First-principles data

RuCd2 in P4/mmm by MACE-MPA-0 (machine-learned potential) => arithmetic mean of the Voigt and Reuss shear moduli 31.19 GPa, Hill Young's modulus E<sub>H</sub> 82.13 GPa, elastic stiffness coefficient c<sub>11</sub> 137.2 GPa, elastic stiffness coefficient c<sub>12</sub> 8.25 GPa, elastic stiffness coefficient c<sub>13</sub> 64.81 GPa, elastic stiffness coefficient c<sub>33</sub> 144.8 GPa
Al<sub>4</sub>ZrTiO<sub>10</sub> in Amm2 by MACE-MPA-0 (machine-learned potential) => arithmetic mean of the Voigt and Reuss shear moduli 72.31 GPa, Hill Young's modulus E<sub>H</sub> 189.0 GPa, Poisson's ratio (Hill) 0.307, longitudinal wave speed c<sub>L</sub> in a polycrystal 8.233 km s⁻¹, isotropic aggregate V<sub>S</sub> 4.345 km s⁻¹, elastic Debye temperature θ<sub>D</sub> 649.7 K
BaY<sub>2</sub>Si<sub>6</sub> in R-3m by PET-OMat-S (machine-learned potential) => arithmetic mean of the Voigt and Reuss shear moduli 15.92 GPa, Hill Young's modulus E<sub>H</sub> 44.14 GPa, elastic stiffness coefficient c<sub>11</sub> 88.57 GPa, elastic stiffness coefficient c<sub>12</sub> 82.40 GPa, elastic stiffness coefficient c<sub>13</sub> 39.59 GPa, elastic stiffness coefficient c<sub>33</sub> 91.65 GPa
Ba<sub>2</sub>FeSbO<sub>6</sub> in Fm-3m by PET-OMat-S (machine-learned potential) (remark: not the ground state) => arithmetic mean of the Voigt and Reuss shear moduli 75.80 GPa, Hill Young's modulus E<sub>H</sub> 191.6 GPa, elastic stiffness coefficient c<sub>11</sub> 205.2 GPa, elastic stiffness coefficient c<sub>12</sub> 100.5 GPa, elastic stiffness coefficient c<sub>44</sub> 97.14 GPa, Poisson's ratio (Hill) 0.264
Sr<sub>3</sub>GeN<sub>3</sub> in R-3 by PBEsol => arithmetic mean of the Voigt and Reuss shear moduli 41.21 GPa, Hill Young's modulus E<sub>H</sub> 103.2 GPa, elastic stiffness coefficient c<sub>11</sub> 131.3 GPa, elastic stiffness coefficient c<sub>12</sub> 43.25 GPa, elastic stiffness coefficient c<sub>13</sub> 43.09 GPa
Na<sub>2</sub>Cd<sub>2</sub>F<sub>4</sub>BrCl in I4mm by PBEsol => arithmetic mean of the Voigt and Reuss shear moduli 8.80 GPa, Hill Young's modulus E<sub>H</sub> 24.19 GPa, elastic stiffness coefficient c<sub>11</sub> 54.19 GPa, elastic stiffness coefficient c<sub>12</sub> 20.28 GPa, elastic stiffness coefficient c<sub>13</sub> 23.56 GPa
BaSrInRh<sub>3</sub>O<sub>8</sub> in R3m by PBEsol => arithmetic mean of the Voigt and Reuss shear moduli 29.52 GPa, Hill Young's modulus E<sub>H</sub> 82.01 GPa, elastic stiffness coefficient c<sub>11</sub> 215.7 GPa, elastic stiffness coefficient c<sub>12</sub> 100.8 GPa, elastic stiffness coefficient c<sub>13</sub> 76.03 GPa, elastic stiffness coefficient c<sub>33</sub> 182.9 GPa
RaSnCl6 in R-3 by PET-MAD-S 1.6 (machine-learned potential) => arithmetic mean of the Voigt and Reuss shear moduli 10.71 GPa, Hill Young's modulus E<sub>H</sub> 27.23 GPa, elastic stiffness coefficient c<sub>11</sub> 26.03 GPa, elastic stiffness coefficient c<sub>12</sub> 8.45 GPa, elastic stiffness coefficient c<sub>13</sub> 17.31 GPa, elastic stiffness coefficient c<sub>33</sub> 64.48 GPa